MACE-MPA-0 (machine-learned potential) gives Cd4MgO5 in No. 82 an enthalpy of formation of -1.46 eV per atom.
GGA-PBEsol predicts that Zr3Mg in No. 139 (under biaxial strain of -1.5% in the (001) plane) (remark: without LO-TO splitting) has a maximum zone-center phonon frequency (no LO-TO splitting) of 281 cm⁻¹.
HSE predicts that YCu3P in P4mm has a density of states N(E) averaged over approximately EF ± 0.2 eV of 0.271 states/eV per atom.
HSE gives CuZn2Fe in No. 123 a computed bandgap of 0.00 eV.
r²SCAN gives AuBaBSe3 in No. 12 (P = 6 GPa) (remark: without LO-TO splitting) a maximum zone-center phonon frequency (no LO-TO splitting) of 782 cm⁻¹.
rVV10 predicts that SnSb2Te4 in No. 166 ([1-100] axis strained uniaxially by -0.5%) (remark: doubtful: the gap is so narrow that the bands may be crossed or inverted) has a computed bandgap of 0.12 eV.
PET-OMat-S (machine-learned potential) gives GaCu2SbSe4 in No. 121 (remark: doubtful: the cell is unstable against strain in DFT) a C11 of 73.58 GPa, a C12 of 53.11 GPa, a C13 of 45.40 GPa, a C33 of 60.92 GPa and a C44 of -5.18 GPa.
GGA-PBEsol predicts that AuCuIn4 in I422 has a bulk modulus of 78 GPa.
HSE gives CdZnGeSe4 in No. 82 a computed bandgap of 2.52 eV.
HSE gives Mg2Zn3Se4Te in R3m (-3.6% uniaxial strain along [1-100]) (remark: without LO-TO splitting) a maximum zone-center phonon frequency (no LO-TO splitting) of 341 cm⁻¹.
r²SCAN gives HfCs2Cl2I4 in No. 12 a density of 4.584 g cm⁻³, a nearest-neighbor distance averaged over all atoms of 2.900 Å, a unit-cell parameter a of 13.44 Å, a lattice parameter b of 8.252 Å, a length of lattice vector c of 6.748 Å and a conventional unit-cell parameter β of 98.07 °.
BLYP predicts that Ti2N in R-3m (remark: without LO-TO splitting) has a maximum zone-center phonon frequency (no LO-TO splitting) of 571 cm⁻¹.
CHGNet 0.3.0 (machine-learned potential) predicts that Cd3PBrI2 in Pm has a V/N of 37.5 Å³ per atom.
GGA-PBEsol predicts that Mg2Zn3S3Te2 in R3m (+2% uniaxial strain along [1-100], other dimensions held) has a computed lowest direct bandgap of 0.548 eV.
GGA-PBEsol predicts that Al2Ga5P3Sb4 in No. 160 (under biaxial strain of +3% in the (0001) plane) has an energy relative to the unstrained structure of 17.79 meV/atom and a mean biaxial stress (tension positive) of 3.628 GPa.
GGA-PBEsol gives Cd3Zn4Se7 in R3m (-1% biaxial strain in the (0001) plane) (remark: without LO-TO splitting) a maximum zone-center phonon frequency (no LO-TO splitting) of 239 cm⁻¹.
HSE06+D3 gives scandium triiodide in No. 148 (under biaxial strain of +3% in the (0001) plane) a computed bandgap of 3.30 eV.
HSEsol gives SnAuBa in No. 194 (under biaxial strain of +1.5% in the (11-20) plane) a computed bandgap of 0.00 eV.
PET-OMat-S (machine-learned potential) predicts that Mo2BGe in No. 194 has a V/N of 13.7 Å³ per atom.
r²SCAN predicts that GaAlIn4P2As4 in No. 8 has a harmonic mean of the directional hole effective masses of 0.132 m₀, a maximum phonon frequency at Γ (simulation cell) of 356.0 cm⁻¹ and a mixing enthalpy with respect to P3m1 In2AlPAs2 and P3m1 In2GaPAs2 of 0.742 meV/atom.
r²SCAN gives InPS3Se in P1 (+3% uniaxial strain along [001], other dimensions held) an energy relative to the unstrained structure of 3.058 meV/atom and a stress along the uniaxial loading direction (positive for tension) of 1.202 GPa.
HSE predicts that tantalum trialuminide in No. 221 (remark: without LO-TO splitting) has a maximum zone-center phonon frequency (no LO-TO splitting) of 339 cm⁻¹.
HSE12 predicts that Cu3AgO2 in No. 3 (fixed InCu3O2 cell) has a computed lowest direct bandgap of 1.973 eV.
r²SCAN predicts that PbIn2CaI3Br3 in No. 1 has an average nearest-neighbor distance around I (CN = 4) of 3.336 Å.